DFT results

amorphous Ga-Zn oxide (Ga:Zn = 5:1), 12 non-hydroxyl O atoms (those within 4 Å of the defect) at interstitial H (charge -1; as a hydroxyl; nearest metals Ga at 2.3 Å, Zn at 2.4 Å, Ga at 2.6 Å, Ga at 3.1 Å and Zn at 3.2 Å) | r²SCAN (remark: not checked against measurements; a learned potential made the glass; metals trap two of the electrons; without the cell's charged background, about 0.2 eV higher per unit of positive charge) | average defect-induced change in the initial-state O 1s binding energy of the same atoms: -0.02 eV
amorphous indium gallium zinc oxide with an atomic ratio of In:Ga:Zn = 2:1:3, 14 non-hydroxyl O atoms (those within 4 Å of the defect) at interstitial H (charge +1; as a hydroxyl; nearest metals In at 2.5 Å, In at 2.6 Å, Ga at 2.6 Å, Zn at 2.7 Å and In at 2.7 Å) | r²SCAN (remark: not checked against measurements; a learned potential made the glass; without the cell's charged background, about 0.2 eV higher per unit of positive charge) | average defect-induced change in the initial-state O 1s binding energy of the same atoms: 0.12 eV